DFT results

According to r2SCAN meta-GGA, a 2D form of SiSnTe has a mean distance to the nearest neighbour of 2.895 Å, a height between the outermost atoms of 7.858 Å, a lattice constant a of 3.734 Å and a mean distance from the Sn site to its 8 nearest neighbours of 3.055 Å.
At the GGA-PBEsol level, IrCu (space group P-6m2) (+2.25% biaxial strain in the (0001) plane, other dimensions held) shows a mean distance to the nearest neighbour of 2.650 Å, a shortest distance from Cu to its first shell of neighbours of 2.650 Å and a longest distance from Cu to its first shell of neighbours of 2.714 Å.
At the GGA-PBEsol level, MnFePtPd (space group P4mm) (on the lattice of MnFePtNi) shows a mean distance to the nearest neighbour of 2.545 Å and a mean distance from the Pd site to its 14 nearest neighbours of 2.738 Å.
According to r2SCAN meta-GGA, Hg₂STe (space group Cm, monoclinic) (remark: doubtful) has a mean distance to the nearest neighbour of 2.640 Å and a lattice constant b of 13.20 Å.
At the GGA-PBEsol level, GeN₄SnZn₂ (space group Pc, monoclinic) (uniaxially strained by +2% along [100], zero transverse strain) shows a mean distance to the nearest neighbour of 1.958 Å, a shortest distance from Ge to its first shell of neighbours of 1.880 Å and a longest distance from Ge to its first shell of neighbours of 1.910 Å.
At the GGA-PBEsol level, Si2N2O (space group Cmc21) (-2.4% biaxial strain in the (001) plane, other dimensions held) shows a mean distance to the nearest neighbour of 1.662 Å, a shortest distance from O to its first shell of neighbours of 1.625 Å and a longest distance from O to its first shell of neighbours of 1.625 Å.
At the GGA-PBE level, Al₃GaIn₂N₄P₂ (space group P1, triclinic) (ε_biax = +3.6% in the (001) plane, all other strains zero) shows a mean distance to the nearest neighbour of 2.093 Å, a shortest distance from Ga to its first shell of neighbours of 1.996 Å and a longest distance from Ga to its first shell of neighbours of 2.340 Å.
According to GGA-PBE, CZr (space group Fm3̄m, cubic) (in the unit cell of TaC) has a mean distance to the nearest neighbour of 2.240 Å and a mean distance from the Zr site to its 6 nearest neighbours of 2.240 Å.
According to GGA-PBEsol, O₆Pb₂SnTi (space group Amm2, orthorhombic) (+2.4% [010]/[001] shear strain) (remark: doubtful: the cells may differ in a second way, such as a distortion that only some of them made, so their differences needn't come from the stated change) has a mean distance to the nearest neighbour of 2.047 Å, a shortest distance from O to its first shell of neighbours of 1.798 Å and a longest distance from O to its first shell of neighbours of 2.278 Å.
At the DFT-LDA level, a 2D form of Bi₃S₆Sb shows a mean distance to the nearest neighbour of 2.692 Å, a height between the outermost atoms of 6.541 Å, a lattice constant a of 3.920 Å, a lattice constant b of 6.807 Å and a mean distance from the S site to its first shell of neighbours of 2.797 Å.
According to GGA-PBE, CoIrRuTa (space group Pmmm, orthorhombic) (uniaxially strained by +3.6% along [010], zero transverse strain) has a mean distance to the nearest neighbour of 2.712 Å, a shortest distance from Co to its first shell of neighbours of 2.712 Å and a longest distance from Co to its first shell of neighbours of 2.768 Å.
At the GGA-PBEsol level, Cd₂Mg₆S₅Se₃ (space group P3m1, trigonal) (ε_biax = +3% in the (0001) plane, all other strains zero) shows a mean distance to the nearest neighbour of 2.521 Å, a shortest distance from S to its first shell of neighbours of 2.469 Å and a longest distance from S to its first shell of neighbours of 2.573 Å.
At the r2SCAN meta-GGA level, CdHgSTe (space group Pmm2, orthorhombic) (ε_biax = +2% in the (001) plane, all other strains zero) shows a mean distance to the nearest neighbour of 2.686 Å, a shortest distance from Cd to its first shell of neighbours of 2.621 Å and a longest distance from Cd to its first shell of neighbours of 2.847 Å.
At the GGA-PBE level, CdPbSeTe (space group R3m, rhombohedral) (ε_biax = +2.4% in the (101̄0) plane, all other strains zero) shows a mean distance to the nearest neighbour of 3.018 Å, a shortest distance from Te to its first shell of neighbours of 3.065 Å and a longest distance from Te to its first shell of neighbours of 3.309 Å.
According to GGA-PBE, a 2D form of SeSn has a mean distance to the nearest neighbour of 2.721 Å, a height between the outermost atoms of 2.763 Å, a lattice constant a of 4.282 Å, a lattice constant b of 4.407 Å and a mean distance from the Sn site to its 3 nearest neighbours of 2.840 Å.
According to GGA-PBE, KO₂SSb (space group P4mm, tetragonal) (+2.25% [001]/[110] shear strain) has a mean distance to the nearest neighbour of 2.241 Å, a shortest distance from K to its first shell of neighbours of 2.773 Å and a longest distance from K to its first shell of neighbours of 2.809 Å.
According to GGA-PBEsol, MoNTi (space group Imma, orthorhombic) (uniaxially strained by +1% along [010], zero transverse strain) has a mean distance to the nearest neighbour of 2.023 Å, a shortest distance from N to its first shell of neighbours of 1.989 Å and a longest distance from N to its first shell of neighbours of 2.149 Å.
According to GGA-PBE, a 2D form of Ge₂S₅SbSc (-1% uniaxial strain along the shortest lattice vector) has a mean distance to the nearest neighbour of 2.558 Å, a height between the outermost atoms of 12.49 Å, a shortest distance from Ge to its first shell of neighbours of 2.533 Å, a longest distance from Ge to its first shell of neighbours of 2.915 Å and a transverse strain in the plane of 1.605 %.
At the PBE+D3(BJ) level, demicheleite-(Br) (BiSBr) (space group Pnma) (+2% biaxial strain in the (010) plane, other dimensions held) shows a mean distance to the nearest neighbour of 2.763 Å, a shortest distance from Bi to its first shell of neighbours of 2.625 Å and a longest distance from Bi to its first shell of neighbours of 3.040 Å.
At the r2SCAN meta-GGA level, C₄Nb₃Ta₃Ti₂ (space group P3m1, trigonal) (uniaxially strained by -1.5% along [0001], zero transverse strain) shows a mean distance to the nearest neighbour of 2.171 Å, a shortest distance from C to its first shell of neighbours of 2.150 Å and a longest distance from C to its first shell of neighbours of 2.188 Å.
According to GGA-PBEsol, antiperovskite Ca₃OSn (space group Pm3̄m, cubic) (+2.4% [001]/[110] shear strain) has a mean distance to the nearest neighbour of 2.578 Å, a shortest distance from Sn to its first shell of neighbours of 3.346 Å and a longest distance from Sn to its first shell of neighbours of 3.403 Å.
At the PBE+D3(BJ) level, S₄SnW (space group P3̄m1, trigonal) (in the unit cell of WReS₄) shows a mean distance to the nearest neighbour of 2.458 Å and a mean distance from the Sn site to its 6 nearest neighbours of 2.513 Å.
According to GGA-PBE, AlAs₈Ga₇ (space group Cm, monoclinic) (ε_biax = +2% in the (100) plane, all other strains zero) has a mean distance to the nearest neighbour of 2.513 Å, a shortest distance from Ga to its first shell of neighbours of 2.513 Å and a longest distance from Ga to its first shell of neighbours of 2.538 Å.
According to r2SCAN meta-GGA, orthorhombic LaO₄Ta (+4.5% [100]/[010] shear strain) has a mean distance to the nearest neighbour of 2.019 Å, a shortest distance from La to its first shell of neighbours of 2.383 Å and a longest distance from La to its first shell of neighbours of 3.042 Å.
At the GGA-PBEsol level, MnRh2Lu (space group Fm-3m) (on the lattice of MnRh2Ti) shows a mean distance to the nearest neighbour of 2.625 Å and a mean distance from the Lu site to its 8 nearest neighbours of 2.625 Å.
At the PBE+D3(BJ) level, S₃Sb₄Se₃ (space group Pmn2₁, orthorhombic) (ε_biax = -2.4% in the (010) plane, all other strains zero) shows a mean distance to the nearest neighbour of 2.610 Å, a shortest distance from Se to its first shell of neighbours of 2.649 Å and a longest distance from Se to its first shell of neighbours of 2.980 Å.
At the PBE+D3(BJ) level, AsAuClIn (space group Pmn2₁, orthorhombic) (in the unit cell of AuInPCl) shows a mean distance to the nearest neighbour of 2.484 Å and a mean distance from the As site to its 4 nearest neighbours of 2.614 Å.
According to PBE+D3(BJ), CdSbSe₃ (space group C2/m, monoclinic) (in the unit cell of CdSbTe₃) has a mean distance to the nearest neighbour of 2.615 Å and a mean distance from the Se site to its 3 nearest neighbours of 2.818 Å.
According to GGA-PBEsol, MoPTi (space group Pmn2₁, orthorhombic) (ε_biax = +2.4% in the (001) plane, all other strains zero) has a mean distance to the nearest neighbour of 2.468 Å, a shortest distance from Ti to its first shell of neighbours of 2.429 Å and a longest distance from Ti to its first shell of neighbours of 2.819 Å.
According to GGA-PBEsol, AsFe₂Li₂P (space group P4mm, tetragonal) (ε_biax = +3% in the (110) plane, all other strains zero) has a mean distance to the nearest neighbour of 2.406 Å and a shortest distance from Li to its first shell of neighbours of 2.728 Å.
At the GGA-PBEsol level, C₂SiZr (space group P6₃mc, hexagonal) (ε_biax = -3% in the (101̄0) plane, all other strains zero) shows a mean distance to the nearest neighbour of 1.912 Å, a shortest distance from Si to its first shell of neighbours of 1.822 Å and a longest distance from Si to its first shell of neighbours of 1.984 Å.
At the GGA-PBE level, Co₂Ge₈Ni₃Pd₃ (space group Pm, monoclinic) (ε_biax = +1.6% in the (100) plane, all other strains zero) shows a mean distance to the nearest neighbour of 2.424 Å, a shortest distance from Co to its first shell of neighbours of 2.401 Å and a longest distance from Co to its first shell of neighbours of 3.021 Å.